First-principles data

Au4Ag5 (I4/mmm), (110) surface, 6.1 Å film | TASK (remark: doubtful: the k-mesh, or the interpolation on it, may be too coarse) | work function: 4.17 eV
TlCdF2Br (P4mm), sheet, 3 layers | r²SCAN (remark: doubtful) | work function: 2.31 eV
YMn2PN (100) (No. 63), 5.4 Å thick layer | r²SCAN | work function: 3.62 eV
SrIrSi (001) (No. 198), 12.9 Å thick layer | r²SCAN | work function: 2.84 eV
L10 PtHg (110), 4.2 Å thick layer | r²SCAN | work function: 4.94 eV
Fe6SiGe2 (10-10) (No. 189), 22.3 Å thick layer | HSE | work function: 4.52 eV
RuB, thin (10-10)-oriented layer, thickness ≈ 12 Å | GGA-PBEsol | work function: 5.22 eV
Sc6Sn2Si (P-62m), (10-10) surface, 6.6 Å film | GGA-PBEsol | work function: 3.73 eV
Y6Sb5Se (010) (No. 12), 6.4 Å thick layer | r²SCAN+SOC | work function: 3.85 eV
Au6Ag2Zn3 (100) (No. 12), 4.6 Å thick layer | r²SCAN+SOC | work function: 4.72 eV
AuAg8, thin (110)-oriented layer, slab thickness ca. 12 Å, Miller indices {100} in the underlying cubic lattice, Cu substitution at the outermost Ag positions | r²SCAN | work function: 4.30 eV
WPtCu (100) (No. 129), 5.5 Å thick layer | DFT-LDA | work function: 5.03 eV
HfCu2In, thin (110)-oriented layer, thickness ≈ 9 Å | HSE | work function: 4.61 eV
Au2SiTe4, (101) film, about 10 Å thick (on the ordered crystal's own axes), with S for the outermost Te | r²SCAN | work function: 5.42 eV
TaFe (110) (No. 221), 10.7 Å thick layer | SCAN+rVV10 (remark: doubtful) | work function: 4.58 eV
Sc2HfRu3 (101) (No. 123), 6.0 Å thick layer | HSE12 (remark: doubtful) | work function: 3.56 eV